Simulation summary

- anatase TiO$_{2}$ (I4$_{1}$/amd), N-on-O substitution, total magnetic moment 2 μB for q = +3 and 1 μB for q = +2, metastable configuration at q = +3: DFT-r2SCAN (remark: one charge is never the lowest (negative U); a lower electronic state was found; such energies were too low in their lab check) vertical photoluminescence energy for electron capture at charge +3 0.53 eV
- low quartz (SiO$_{2}$), Sn–S defect pair (Sn$_\text{Si}$–S$_\text{O}$), total magnetic moment 0 μB for q = +2 and 1 μB for q = +1, metastable configuration at q = +2: DFT-r2SCAN (remark: it has rearranged away from the named sites; one charge is never the lowest (negative U); one charge would lose its carrier to a band; such energies were too low in their lab check) vertical photoluminescence energy for electron capture at charge +2 3.79 eV, optical ionization energy (vertical) for hole detrapping from charge +2 2.81 eV
- diamond (C), H–vacancy defect pair (H$_\text{i}$–V$_\text{C}$), spin magnetic moments of 1 and 2 μB in charge states 0 and -1, respectively: DFT-r2SCAN (remark: may be a broken-symmetry spin state; such energies were too low in their lab check) vertical photoluminescence energy for electron capture at charge 0 2.36 eV, vertical optical ionization energy, electron to the conduction band, initial charge state -1 2.56 eV, vertical emission energy for recombination of a valence band hole with the defect in charge state -1 1.80 eV, optical ionization energy (vertical) for hole detrapping from charge 0 2.00 eV
- monoclinic HfO2 (P21/c), La on Hf's site next to interstitial Cu, net spin 0 μB at charge +2 and 1 μB at charge +1, in a metastable form at charge +1: HISS (remark: such values missed their lab check) vertical photoluminescence energy for electron capture at charge +2 4.08 eV, vertical optical ionization energy, electron to the conduction band, initial charge state +1 6.44 eV
- cubic Y$_{2}$O$_{3}$ (Ia$\bar{3}$), Mn-on-Y substitution, Y site with O coordination number 6 and average bond distance 2.28 Å, supercell moment 4 μB for charge 0, 5 μB for charge -1: DD-r2SCAN (remark: such values missed their lab check) vertical photoluminescence energy for electron capture at charge 0 1.70 eV, vertical optical ionization energy, electron to the conduction band, initial charge state -1 5.33 eV
- wurtzite AlN, vacancy–S defect pair (V$_\text{Al}$–S$_\text{N}$), total magnetic moment 2 μB for q = 0 and 1 μB for q = -1, metastable configuration at q = -1: HISS (remark: such values missed their lab check) vertical photoluminescence energy for electron capture at charge 0 3.16 eV, vertical optical ionization energy, electron to the conduction band, initial charge state -1 4.92 eV, vertical emission energy for recombination of a valence band hole with the defect in charge state -1 1.70 eV, optical ionization energy (vertical) for hole detrapping from charge 0 3.46 eV
- zinc-blende GaAs (F-43m), Fe on Ga's site, net spin 5 μB at charge 0 and 4 μB at charge -1: DFT-r2SCAN (remark: such energies were too low in their lab check) vertical photoluminescence energy for electron capture at charge 0 0.41 eV, vertical optical ionization energy, electron to the conduction band, initial charge state -1 0.54 eV, vertical emission energy for recombination of a valence band hole with the defect in charge state -1 0.42 eV, optical ionization energy (vertical) for hole detrapping from charge 0 0.55 eV
- β-Si$_{3}$N$_{4}$ (P6$_{3}$/m), vacancy–P defect pair (V$_\text{N}$–P$_\text{Si}$), N site with Si coordination number 3 and average bond distance 1.74 Å, supercell moment 0 μB for charge 0, 1 μB for charge -1: DD-r2SCAN (remark: one charge is never the lowest (negative U); such values missed their lab check) vertical photoluminescence energy for electron capture at charge 0 1.05 eV, vertical optical ionization energy, electron to the conduction band, initial charge state -1 3.26 eV, vertical emission energy for recombination of a valence band hole with the defect in charge state -1 3.69 eV, optical ionization energy (vertical) for hole detrapping from charge 0 5.90 eV